First-principles data

## non-crystalline InGaZnO4 formed by cooling at 270 kelvin per picosecond, Ga atom (bonded to 4 O; 2.37 Å from the defect) at interstitial H (charge -1; as a hydroxyl; nearest metals Ga at 2.4 Å, In at 2.6 Å, In at 2.6 Å, Zn at 3.0 Å and Ga at 3.2 Å)
r²SCAN results
remark: not checked against measurements; a learned potential made the glass; it may ionize in a larger cell; metals trap two of the electrons, and in HSE06 such forms are almost never as stable as charge +1; includes a lasting rearrangement of the glass; without the cell's charged background, about 0.2 eV higher per unit of positive charge; with the core hole its sign may differ
initial-state ΔBE(Ga 1s) vs. the Ga mean in the defect-free film: 0.06 eV
initial-state Ga 1s core-level binding energy shift relative to the same atom in the defect-free structure: 0.24 eV

## amorphous Ga2O3, Ga atom (bonded to 5 O; 3.46 Å from the defect) at interstitial H (charge -1; as a hydroxyl; nearest metals Ga at 2.4 Å, Ga at 2.5 Å, Ga at 2.5 Å, Ga at 2.6 Å and Ga at 2.7 Å)
r²SCAN results
remark: not checked against measurements; a learned potential made the glass; metals trap two of the electrons, and in HSE06 such forms are almost never as stable as charge +1; includes a lasting rearrangement of the glass; without the cell's charged background, about 0.2 eV higher per unit of positive charge; with the core hole its sign may differ
initial-state ΔBE(Ga 1s) vs. the Ga mean in the defect-free film: -0.27 eV
initial-state Ga 1s core-level binding energy shift relative to the same atom in the defect-free structure: -0.07 eV

## amorphous In-Ga-Zn oxide (In:Ga:Zn = 1:3:2), Ga atom (bonded to 5 O; 3.77 Å from the defect) at an O vacancy holding one H (charge +1; as H on metal; the missing O was bonded to 1 In, 1 Ga and 2 Zn; nearest metals Ga at 1.7 Å, Zn at 2.1 Å, Zn at 2.3 Å, In at 2.8 Å and Ga at 3.5 Å)
r²SCAN results
remark: not checked against measurements; a learned potential made the glass; without the cell's charged background, about 0.2 eV higher per unit of positive charge; with the core hole its sign may differ
initial-state ΔBE(Ga 1s) vs. the Ga mean in the defect-free film: 0.25 eV
initial-state Ga 1s core-level binding energy shift relative to the same atom in the defect-free structure: 0.07 eV